DFT results

crystal	space group	system	method	result
Mg₂La₂Ag₃AuGa₂	C2	-	r²SCAN+SOC	density of states within about 0.2 eV of the Fermi energy 0.622 states/eV per atom
NiAs-type ScTe	P63/mmc	-1% biaxial strain in the (11-20) plane	DFT (LDA)	density of states within about 0.2 eV of the Fermi energy 0.773 states/eV per atom; total energy per atom referenced to zero strain 1.998 meV per atom; average in-plane stress (tensile positive) -1.334 GPa